crystal & space group & functional & theoretical band gap [eV] \\
\hline
monoclinic K$_2$BiScO$_4$ & C2/m & r2SCAN & 2.55 \\
YBi(PO4)2 & I-4m2 & HSE06 & 6.25 \\
tetragonal Na$_2$MgTiS$_4$ & I-4 & DD-r²SCANH & 4.41 \\
Na3AcI6 & C2 & r²SCAN+rVV10 & 4.11 \\